Calculated properties

crystal; space group; system; functional; remark; result; lab value
La3Rh2AgIn3; P31m, #157; neutral point defect Rh_La, 27-atom cell; PBEsol; doubtful: the average over energy may be far from the value at the Fermi level itself, and can even change the other way; density of states within about 0.4 eV of the Fermi energy 0.622 states/eV per atom; -
InGa6As7; Imm2, #44; point defect Sb_As (site 4 of 4), 1 in 14; r2SCAN; -; "unit cell dimension a 4.074 Å; cell length b 28.52 Å; lattice constant c 5.763 Å; mean dopant–neighbour distance over the 4 closest atoms 2.608 Å; lattice volume change on a per-atom basis 1.750 %"; -
beta-GaS; P63/mmc; -; B3PW91; -; "calculated largest Eg near the Fermi energy 2.830 eV; calculated energy separation between the highest filled and lowest empty states 2.830 eV"; band gap 2.5 eV
Ti3TaNb; C2/m, #12; -; SevenNet-l3i5 (machine-learned potential); -; enthalpy of formation 0.02 eV per atom; -
Li2CrO4; R-3; N substituting for O (site 3 of 4), 1 in 24; LDA; -; calculated energy separation between the highest filled and lowest empty states 0.330 eV; -
WGe2 (tungsten digermanide); I4/mmm, #139; point defect Re_W, 1 in 9; mBEEF; doubtful: it includes the strain energy of another functional's geometry; substitution energy 0.18 eV; -
Ra2SrPtO6; Fm-3m, #225; -; PET-MAD-S 1.6 (machine-learned potential); -; "Hill-averaged shear modulus GH 47.21 GPa; Hill Young's modulus EH 122.9 GPa; C11 234.0 GPa; C12 37.81 GPa; C44 27.54 GPa; Poisson's ratio (Voigt–Reuss–Hill average) 0.301"; -
K2TiBr4I2; C2/m, #12; (0 0 1) face, 18.7 Å film; r2SCAN; -; E_vac − E_VBM 6.28 eV; -
YCuTe2; P2/m; As substituting for Te (next to 2 Cu), 1 in 16; r2SCAN; -; substitution energy 0.84 eV; -
TiIrP; P31m, #157; -; HSE06; -; calculated energy separation between the highest filled and lowest empty states 0.000 eV; -
Sc6ZnBi2; P-62m; -; BEEF-vdW; doubtful: it includes the strain energy of another functional's geometry; enthalpy of formation -0.38 eV per atom; -
BaVSnF6; P1, #1; -; PBEsol+DMFT; -; "maximum PM-phase persistent d-shell moment 2.953 Bohr magnetons; max. instantaneous d moment 2.996 Bohr magnetons"; -
WRh2; Pnma, #62; -; r2SCAN; -; enthalpy of formation -0.26 eV per atom; -
CsInBr3; R-3; (10-10) surface, 7.0 Å film; r2SCAN; -; EA 3.52 eV; -
beta2-Na2ThF6; -; (10-10) face, 10.4 Å film; HISS; -; calculated lowest direct bandgap 9.637 eV; -
Yb6O6Se2S; P-31m, #162; -; LAK; -; atomic volume 16.3 Å3/atom; -
PdNi2; P-3m1, #164; (0001) face, 12.4 Å film; PBEsol; -; magnetic moment per atom 0.52 Bohr magnetons per atom; -
BiSb3S6; P21/m; -; PET-OMat-S (machine-learned potential); -; enthalpy of formation -0.27 eV per atom; -
K2NiF4-type Sr2VO4; -; point defect Ce_Sr, 1 in 10; r2SCAN; -; "density of states within about 0.4 eV of the Fermi energy 0.273 states/eV per atom; spin polarization near EF 96.43 %; net spin magnetic moment per cell 7 Bohr magnetons; maximum local spin moment 1.322 Bohr magnetons"; -
Sc4FeGa; -; (010) film, about 12 Å thick (on the ordered crystal's own axes), with Hf for the outermost Sc; MS-PBEl; -; density of states within about 0.2 eV of the Fermi energy 0.973 states/eV per atom; -
Ag2SbTe2Se; Cm, #8; neutral point defect Se_Ag, 36-atom cell; HSE06; doubtful: the average over energy may be far from the value at the Fermi level itself, and can even change the other way; density of states within about 0.4 eV of the Fermi energy 0.466 states/eV per atom; -
SrIn4Ga3; P4/mmm, #123; neutral point defect In_Ga (8-fold site), 32-atom cell; r2SCAN; -; density of states within about 0.4 eV of the Fermi energy 0.311 states/eV per atom; -
Fe2NiZnN; P4/mmm; Mn substituting for Ni, 25% Mn; r²SCAN+rVV10; -; "density of states within about 0.4 eV of the Fermi energy 0.500 states/eV per atom; spin polarization near EF -61.63 %; net spin magnetic moment per cell 23.32 Bohr magnetons; maximum local spin moment 3.133 Bohr magnetons"; -
Mg2CdZnS4; I-42m; -; r²SCANh; -; "calculated largest Eg near the Fermi energy 3.527 eV; calculated energy separation between the highest filled and lowest empty states 3.527 eV"; -